Computed values

Formula & Space group & Case & Functional & Remark & Result \\
\hline
adsorbate-free W(110) & - & C atom (in C6H17N3Si; bonded to 3 H and N; C-N 1.45 Å) of reacted SiH(NMe2)3 (split into C6H18N3Si (on W) and H (on W)), surface coverage 0.88 nm⁻² & PBEsol ΔSCF on r2SCAN+rVV10 geometries & not checked against measurements; other products may be lower; the hole is probably overscreened in this small cell & C 1s CLS (ref.: C bonded to 3 H and N in SiH(NMe2)3 gas, WF of adsorbate-free surface added) -0.63 eV \\
clean Si(111)-2×2 with adatoms & - & band of the Si-Si stretch of SiH2 bonded to Cl and Si (mixed with the motion of the slab's own bonds; one mode per cell) at the reacting site after the step SiH2Cl2(g) → SiH2Cl* + Cl* (at an adatom and the nearest rest atom (bare Si and bare Si)), 1.5 nm² per periodic cell & rev-vdW-DF2 & the product may have lower forms & harmonic vibrational frequency 431 cm⁻¹ \\
2H-MoS2 (P63/mmc) with Ta on 4.17% of the Mo sites (7.7×10²⁰ cm⁻³) & - & bulk layered crystal, periodic array of neutral dopants, at the undoped r2SCAN+rVV10 lattice, no spin-orbit coupling & TASK on r2SCAN+rVV10 geometries & the same calculation in HSE06 missed its lab check; the band edge that is followed isn't the host's outermost in this method & calculated band gap change of the undoped host at the same hole concentration in a jellium background 0.007 eV \\
(110) surface of molybdenum with a 2×1 superstructure of oxygen in threefold hollows at half-monolayer coverage & - & O atom (bonded to H and C; donating an H bond to O) of intact adsorbed acetic acid, surface coverage 0.89 nm⁻² & r2SCAN ΔSCF on r2SCAN+rVV10 geometries & not checked against measurements & XPS chemical shift of O 1s vs. O bonded to H and C in the free AcOH molecule, corrected by adding the adsorbate-free surface's work function -1.57 eV; initial-state part of the O 1s shift (relative to O bonded to H and C in gaseous AcOH, after adding the adsorbate-free surface's work function) 1.51 eV; final-state (screening) part of the O 1s shift (relative to O bonded to H and C in gaseous AcOH, after adding the adsorbate-free surface's work function) -3.08 eV \\
third intermediate in the aqueous cleavage of the Si-O bond of Si(OH)F2-OSiH3 (a cluster model of SiO2) by HF2⁻ & - & 6 further explicit waters, etchant at 1 mol/L, associative path; at this point: adduct & B3LYP-D4/C-PCM & - & r(Si–O_leaving) 1.916 Å \\
Ti(CH$_{3}$CH(CH$_{3}$)O)2/Al$_{3}$Ti(110) (Al-terminated) & - & - & rev-vdW-DF2 & this method missed its lab check & formation energy ΔE$_{f}$ with respect to solid titanium and gaseous CH$_{4}$, H$_{2}$O and H$_{2}$ 0.53 eV \\
gas-phase reaction SiH2F2 → SiHF2 + H & - & - & a collision-limit estimate on CCSD(T)//PBE0-D3(BJ) with Lindemann falloff & not checked against measurements & log k upper limit (base 10, k in s⁻¹) at 300 °C and 100 Pa N$_{2}$ -22.2 \\
interstitial H in amorphous InGaZnO4 (cooled at 3 K/ps) & - & mean over 4 sites with 1 In + 1 Ga around the site & hybrid DFT (HSE06) & a learned potential made the glass; not checked against measurements; in r2SCAN it would probably ionise first at some sites & lowest barrier for a single H hop between metal atoms, charge state -1 0.72 eV \\
gas-phase reaction Co(acac)2 → Co(acac)(CH3) + CH3C(O)CHCO & - & acac: acetylacetonate & transition-state theory on ωB97M-V//PBE0-D3(BJ) with Lindemann falloff & this method missed its lab check on main-group rates; the saddle lies below the separated products; a bond opens before this saddle, over an unknown barrier & log k upper limit (base 10, k in s⁻¹) at 300 °C and 100 Pa N$_{2}$ -8.4 \\
bare TiN(100) surface & - & ordered monolayer of the amine C8H19N (R-NH2 → RNH2*, R = octyl), areal density 3.2 nm⁻², 2-molecule supercell & r2SCAN+rVV10 on rev-vdW-DF2 geometries & not checked against measurements & grafting energy per molecule from the vapour onto the ungrafted surface (favourable when negative) -1.61 eV; bare-substrate work function 2.79 eV \\
the gas-phase dissociative electron attachment e⁻ + SeH(vinyl) → Se(vinyl) + H⁻ & - & - & ωB97M-V//ωB97X-D3(BJ) & not checked against measurements & thermochemical threshold at 0 K 2.29 eV \\
SiHN(CH$_{3}$)$_{2}$(a) → N(CH$_{3}$)$_{2}$(a) + SiH(a) at the Si-terminated Mo$_{3}$Si(110) surface & - & - & RPBE//rev-vdW-DF2 & not checked against measurements & surface reaction energy ΔE, each adsorbate in its own cell 0.14 eV \\
alpha-Al2O3 & R-3c & Sn on Al's site, charge 0, spin 1/2, about C3 symmetry, nucleus: O with 4 Al at 1.82 to 2.00 Å, 4.21 Å from the atom with the most spin, mean of 3 alike & DD-PBE0 on HSE06 geometries & this charge is never the stable one; the sign means little, as η is near 1 & C$_{Q}$(¹⁷O) -2.17 MHz \\
[MoF(OH)$_{3}$(H$_{2}$O)$_{2}$]⁻ in aqueous solution & - & octahedral coordination, spin quartet & B3LYP-D4/C-PCM with no outer waters & - & O–H bond length for the most positively charged H 0.972 Å; zero-point energy (ZPE) 226.9 kJ/mol; number of atoms directly bonded to the molybdenum atom 6 \\
a-In–Ga–Zn–O with cation ratio In:Ga:Zn = 3:1:2 & - & O atom (bonded to 1 In, 1 Ga and 1 Zn; to 2 In, 1 Ga and 1 Zn without the defect; 3.05 Å from the defect) at an O vacancy holding one H (charge -1; as H on metal; the missing O was bonded to 1 In, 1 Ga and 2 Zn; nearest metals Zn at 1.9 Å, Ga at 1.9 Å, Zn at 2.4 Å, In at 3.2 Å and Ga at 3.4 Å) & DFT (r2SCAN) & such values missed their lab check; a learned potential made the glass; it may ionize in a larger cell; metals trap two of the electrons, and in HSE06 such forms are almost never as stable as charge +1 & ¹⁷O C_Q 4.11 MHz; EFG tensor asymmetry 0.59 \\
monoclinic hafnia & - & C atom occupying an O lattice site, oxygen site having 3 hafnium neighbours, mean distance 2.08 Å, excess of spin-up over spin-down worth 1 μB at charge +1 and 0 μB at charge 0, charge 0 relaxed to a metastable form & DD-r2SCAN & it has rearranged away from the named sites; one charge is never the lowest (negative U); the carrier changes its orbital on the way; such barriers missed their lab check, and real ones can be far lower & classical thermal barrier for electron capture from the 1D configuration-coordinate model, starting charge state +1 0.77 eV; E$_{b}$ (Marcus), electron capture, q = +1 0.23 eV \\